Computed values

unsupported 3-cation-layer Hf0.5Zr0.5O2 (-101) slab cleaved from the monoclinic P21/c phase, alternately stacked hafnium and zirconium planes, uncoated by one-shot HSE06 on r2SCAN+rVV10 orbitals and geometries (remark: not checked against measurements; the film left that phase as it relaxed, and what it became depends on the search) -> surface excess energy per unit area relative to the parent crystal, averaged over both sides 1.228 J m⁻², E − E(bulk monoclinic P21/c) 895.0 meV per cation